tetragonal Sr2ZrTiO6 (space group I4/m, #87) by GLLB-SC -> calculated smallest valence-to-conduction band gap at the same k-point 4.959 eV
tetragonal BaSrNb2O6 (space group P4/mmm, #123), -2.25% (001) biaxial strain, out-of-plane dimension fixed by PBEsol -> average nearest-neighbor distance 2.152 angstrom, minimum first-shell distance around Nb 1.980 angstrom, maximum first-shell bond length around niobium 2.055 angstrom
hexagonal lithium scandium oxide (LiScO2) (space group P63/mmc, #194) by r2SCAN (remark: without LO-TO splitting) -> maximum zone-center phonon frequency (no LO-TO splitting) 933 cm-1
trigonal GaAlN2 (space group P3m1, #156) by revPBE+D3(BJ) -> electron band mass 0.25 mₑ
orthorhombic PdSn4 (space group Ccce, #68) by vdW-DF-C09 -> calculated E_gap 0.0 eV
tetragonal Ti2CN (space group P4/mmm, #123), external pressure of 6 GPa by LAK -> calculated E_gap 0.0 eV
VFe2Co (space group P4/mmm) by PBEsol (remark: doubtful) -> density of states N(E) averaged over approximately E_F ± 0.2 eV 1.012 states/eV per atom, average band velocity magnitude at E_F 2.184 10⁵ m/s, spin polarisation near the Fermi level -63.22 %, maximum local spin moment 1.787 μ_B
rhombohedral HfSi5C6 (space group R3, #146) by GFN1-xTB (tight binding) -> calculated E_gap 1.6 eV
Nb3TiO8 (space group Cmmm) by optB88-vdW (remark: doubtful: it includes the strain energy of another functional's geometry) -> heat of formation -3.0 eV per atom
triclinic ZrGe2S2O4 (space group P1, #1) by PBEsol -> hole effective mass (harmonic mean over directions) 1.733 mₑ
rhombohedral Y2ScAlO6 (space group R-3, #148) by SevenNet-l3i5 (machine-learned potential) -> V/N 12 Å³ per atom
tetragonal CaBSnN (space group P4/nmm, #129) by optB88-vdW -> V/N 18 Å³ per atom